FePV (space group Pnma)
functional: HSE06
calculated electronic band gap: 0.00 eV